DFT results

crystal	space group	theory	net moment [μB/atom]
TiTa2C	P4/nmm	DFT (PBEsol)	0.00
Ta3CoB5	R32	DFT (r2SCAN)	0.00
Ti2ReCo2Be	P4/mmm	DFT (r2SCAN)	0.00
VW5B3	Cm	DFT (r2SCAN)	0.00
zirconium trihydride (ZrH3)	Pm-3n	DFT (r2SCAN)	0.00
BaGe	Cmcm	DFT (r2SCAN)	0.00
Hf6NiAlSb	I4cm	DFT (r2SCAN)	0.00
TaV8Zn3Ga2C4	P-6m2	DFT (r2SCAN)	0.00